First-principles data

1. Ta2Pd3 (space group #139), W_Ta, on 1 of 10 sublattice sites: PBEsol+DMFT maximum dynamically screened moment of a d shell in the paramagnetic state 0.031 Bohr magnetons, maximum instantaneous local moment of a d shell 0.828 Bohr magnetons